At the DFT-HSE06 level, KCu7CdO2(SeO3)2Cl9 [C2/m] shows a calculated direct band gap of 3.01 eV. At the DFT-r2SCAN level, Li4Ga3Si3O12Cl [P-43n] shows a calculated direct band gap of 5.25 eV. At the r2SCAN+U level, UNpO4 [R-3m] shows a calculated direct band gap of 0.89 eV and a calculated SOC-corrected band gap of 0.80 eV. At the DFT-HSE06 level, C13H13BrN2O4 [P-1] shows a calculated direct band gap of 3.04 eV and a calculated SOC-corrected band gap of 3.01 eV.